C54 titanium disilicide [Fddd, orthorhombic], Ga-on-Si substitution / RPBE (remark: not checked against measurements) / relaxation volume: 4.1 Å^3 / rate of change of formation energy with (001) in-plane biaxial tensile strain: -49 meV/% / formation energy change per unit tensile strain under [100] uniaxial stress: -24 meV/%